Calculated properties

Formula	System	Theory	Remark	r_min(Rh–Ge), charge state q = -3 [angstrom]	Displacement of Rh from the lattice site in charge state -3 [angstrom]
α-GeTe	Rh substituting for Ge (Rh_Ge)	DD-RSH-CAM	this charge state isn't settled	2.42	2.93